DFT results

- amorphous In-Ga oxide (In:Ga = 1:1), O atom (bonded to 2 In and 1 Ga at 1.85 to 2.23 Å), defect-free, quenched sample 3: r2SCAN (remark: such values missed their lab check; a learned potential made the glass) ¹⁷O quadrupole coupling constant (C_Q) -4.38 MHz, EFG tensor asymmetry 0.78
- amorphous indium gallium zinc oxide with an atomic ratio of In:Ga:Zn = 10:1:1, O atom (bonded to 2 In and 1 Zn; 3.72 Å from the defect) at interstitial H (charge -1; as a hydroxyl; nearest metals Zn at 2.3 Å, Ga at 2.4 Å, In at 2.6 Å, In at 2.6 Å and In at 2.9 Å): r2SCAN (remark: such values missed their lab check; a learned potential made the glass; it may ionize in a larger cell; metals trap two of the electrons, and in HSE06 such forms are almost never as stable as charge +1; includes a lasting rearrangement of the glass) ¹⁷O quadrupole coupling constant (C_Q) 5.56 MHz, EFG tensor asymmetry 0.22
- amorphous In-Zn oxide (In:Zn = 1:1), O atom (bonded to 1 In and 3 Zn at 1.95 to 2.17 Å), defect-free, quenched sample 3: r2SCAN (remark: such values missed their lab check; a learned potential made the glass) ¹⁷O quadrupole coupling constant (C_Q) -3.04 MHz, EFG tensor asymmetry 0.77
- amorphous indium gallium zinc oxide with an atomic ratio of In:Ga:Zn = 1:1:2, O atom (bonded to 2 In and 2 Zn; 2.85 Å from the defect) at interstitial H (charge -1; as a hydroxyl; nearest metals Zn at 2.5 Å, Zn at 2.6 Å, Ga at 2.9 Å, In at 3.4 Å and Ga at 3.5 Å): HSE06 on r2SCAN geometries (remark: such values missed their lab check; a learned potential made the glass; metals trap two of the electrons, and in HSE06 such forms are almost never as stable as charge +1) ¹⁷O quadrupole coupling constant (C_Q) 1.73 MHz
- glassy InGaZnO4, O atom (bonded to 3 In and 1 Ga; 3.44 Å from the defect) at an O vacancy holding one H (charge +1; as H on metal; the missing O was bonded to 1 In, 1 Ga and 1 Zn; nearest metals Zn at 2.0 Å, Ga at 2.0 Å, In at 2.5 Å, Ga at 2.7 Å and Ga at 3.1 Å): r2SCAN (remark: such values missed their lab check; a learned potential made the glass; the sign means little, as η is near 1) ¹⁷O quadrupole coupling constant (C_Q) -2.30 MHz, EFG tensor asymmetry 0.92
- amorphous In-Ga-Zn oxide (In:Ga:Zn = 1:3:2), O atom (bonded to 1 In, 2 Ga and 1 Zn; 3.95 Å from the defect) at interstitial H (charge -1; as a hydroxyl; nearest metals Zn at 2.4 Å, In at 2.7 Å, In at 2.8 Å, Ga at 2.8 Å and Ga at 3.0 Å): r2SCAN (remark: such values missed their lab check; a learned potential made the glass; it may ionize in a larger cell; metals trap two of the electrons, and in HSE06 such forms are almost never as stable as charge +1) ¹⁷O quadrupole coupling constant (C_Q) -2.23 MHz, EFG tensor asymmetry 0.39
- amorphous indium gallium zinc oxide with an atomic ratio of In:Ga:Zn = 2:1:2, O atom (bonded to 2 In and 1 Zn; 3.44 Å from the defect) at an O vacancy (charge +2; the missing O was bonded to 1 In and 3 Zn; nearest metals Zn at 1.8 Å, Zn at 2.7 Å, In at 3.1 Å, Zn at 3.5 Å and Ga at 3.6 Å): r2SCAN (remark: such values missed their lab check; a learned potential made the glass; includes a lasting rearrangement of the glass; the sign means little, as η is near 1) ¹⁷O quadrupole coupling constant (C_Q) -2.50 MHz, EFG tensor asymmetry 0.90
- non-crystalline In-Ga oxide of metal composition In:Ga = 1:5, O atom (bonded to 3 Ga; 3.16 Å from the defect) at an O vacancy holding one H (charge -1; as H on metal; the missing O was bonded to 3 Ga; nearest metals Ga at 1.6 Å, In at 1.8 Å, Ga at 2.1 Å, Ga at 3.1 Å and Ga at 3.4 Å): r2SCAN (remark: such values missed their lab check; a learned potential made the glass; metals trap two of the electrons, and in HSE06 such forms are almost never as stable as charge +1) ¹⁷O quadrupole coupling constant (C_Q) 5.27 MHz, EFG tensor asymmetry 0.23
- amorphous indium gallium zinc oxide with an atomic ratio of In:Ga:Zn = 2:2:1, O atom (bonded to 1 In, 1 Ga and 1 Zn; 3.05 Å from the defect) at interstitial H (charge +1; as a hydroxyl; nearest metals In at 2.6 Å, In at 2.8 Å, In at 2.9 Å, In at 3.0 Å and Ga at 3.1 Å): LAK on r2SCAN geometries (remark: such values missed their lab check; a learned potential made the glass; the sign means little, as η is near 1) ¹⁷O quadrupole coupling constant (C_Q) -4.29 MHz
- amorphous indium gallium zinc oxide with an atomic ratio of In:Ga:Zn = 3:1:1, O atom (bonded to 2 In, 1 Ga and 1 Zn; 3.49 Å from the defect) at an O vacancy holding two H (charge +2; as one H on metal and a hydroxyl; the missing O was bonded to 3 In; nearest metals In at 1.8 Å, In at 2.5 Å, In at 2.7 Å, Zn at 3.3 Å and In at 3.5 Å): LAK on r2SCAN geometries (remark: such values missed their lab check; a learned potential made the glass; the sign means little, as η is near 1) ¹⁷O quadrupole coupling constant (C_Q) 2.32 MHz
- amorphous indium gallium zinc oxide with an atomic ratio of In:Ga:Zn = 3:1:2, O atom (bonded to 2 In, 1 Ga and 1 Zn at 1.96 to 2.26 Å), pristine, quenched model 6: r2SCAN (remark: such values missed their lab check; a learned potential made the glass) ¹⁷O quadrupole coupling constant (C_Q) -2.08 MHz, EFG tensor asymmetry 0.53
- non-crystalline Ga-Zn oxide of metal composition Ga:Zn = 1:5, O atom (bonded to 1 Ga and 2 Zn; 2.90 Å from the defect) (the higher in coupling of 2 such) at an O vacancy holding one H (charge -1; as H on metal; the missing O was bonded to 1 Ga and 2 Zn; nearest metals Zn at 1.8 Å, Zn at 2.1 Å, Zn at 2.7 Å, Zn at 2.7 Å and Ga at 2.9 Å): HSE06 on r2SCAN geometries (remark: such values missed their lab check; a learned potential made the glass; metals trap two of the electrons, and in HSE06 such forms are almost never as stable as charge +1; the sign means little, as η is near 1) ¹⁷O quadrupole coupling constant (C_Q) 4.67 MHz
- non-crystalline In-Ga oxide of metal composition In:Ga = 1:2, O atom (bonded to 2 In and 1 Ga; 2.98 Å from the defect) at interstitial H (charge -1; as a hydroxyl; nearest metals Ga at 2.5 Å, In at 2.6 Å, Ga at 2.6 Å, In at 2.8 Å and Ga at 2.9 Å): HSE06 on r2SCAN geometries (remark: such values missed their lab check; a learned potential made the glass; metals trap two of the electrons, and in HSE06 such forms are almost never as stable as charge +1; includes a lasting rearrangement of the glass) ¹⁷O quadrupole coupling constant (C_Q) 5.13 MHz
- amorphous indium gallium zinc oxide with an atomic ratio of In:Ga:Zn = 2:1:1, O atom (bonded to 1 In and 2 Ga at 1.87 to 2.12 Å), pristine, quenched model 2: r2SCAN (remark: such values missed their lab check; a learned potential made the glass) ¹⁷O quadrupole coupling constant (C_Q) 5.09 MHz, EFG tensor asymmetry 0.27
- amorphous indium gallium zinc oxide with an atomic ratio of In:Ga:Zn = 1:1:4, O atom (bonded to 1 In and 3 Zn; to 3 Zn without the defect; 3.99 Å from the defect) at an O vacancy (charge +2; the missing O was bonded to 1 In, 1 Ga and 2 Zn; nearest metals Ga at 2.0 Å, Zn at 2.1 Å, Zn at 2.6 Å, In at 2.7 Å and Zn at 3.2 Å): r2SCAN (remark: such values missed their lab check; a learned potential made the glass; includes a lasting rearrangement of the glass; the sign means little, as η is near 1) ¹⁷O quadrupole coupling constant (C_Q) 2.00 MHz, EFG tensor asymmetry 0.91
- amorphous indium gallium zinc oxide with an atomic ratio of In:Ga:Zn = 4:2:3, O atom (bonded to 2 In and 1 Zn; to 2 In and 2 Zn without the defect; 3.93 Å from the defect) at interstitial H (charge -1; as a hydroxyl; nearest metals Zn at 2.3 Å, Zn at 2.3 Å, Zn at 2.5 Å, In at 2.7 Å and In at 3.1 Å): HSE06 on r2SCAN geometries (remark: such values missed their lab check; a learned potential made the glass; it may ionize in a larger cell; metals trap two of the electrons, and in HSE06 such forms are almost never as stable as charge +1) ¹⁷O quadrupole coupling constant (C_Q) 5.23 MHz